DFT results

Task: estimate the r2SCAN+rVV10 result for an F atom (bonded to Al; accepting 2 H bonds from O) of intact adsorbed AlMe2F on hydroxylated (0001) surface of α-Al2O3 with a bridging OH density of 15.3 nm⁻² (adsorption density 0.73 nm⁻²).
Answer: F-Al bond distance 1.72 Å, shortest accepted hydrogen-bond distance r(H···A) with O as donor 1.75 Å and perpendicular height above the outermost heavy atom of the adsorbate-free substrate 2.2 Å

Task: estimate the r2SCAN+rVV10 result for an F atom (bonded to Al of the surface; one of 2 alike) of reacted SF6 (split into F3S (on Ni) and 3 × F (on Al)) on bare NiAl(110) surface (adsorption density 1.08 nm⁻²) (remark: other products may be lower).
Answer: adsorbate–substrate bond distance d(F–Al) 1.69 Å and perpendicular height above the outermost heavy atom of the adsorbate-free substrate 1.8 Å

Q: What does r2SCAN+rVV10 give for a surface F atom (bonded to Al; 0.1 Å below the adsorbate-free surface's top heavy atom; one of 2 alike) beside reacted HCl (split into Cl (on Al) and H (on F)) on AlN(0001) with a 3:4 ratio of adsorbed F to top-layer Al (adsorption density 1.00 nm⁻²) (remark: the slab has an unscreened polarization field; other products may be lower)?
A: The F-Al bond distance is 1.66 Å.